Calculated properties

## wurtzite AlN (P6_3mc), Al-site Tc, charge +2, spin 1, about C3v symmetry, nucleus: Al with 4 N at 1.87 to 1.96 Å, 3.19 Å from the atom with the most spin, mean of 3 alike
PBEsol on HSE06 geometries results
²⁷Al quadrupolar coupling constant: 6.77 MHz
N↑ − N↓ in the atom's Voronoi cell: 0.013 electrons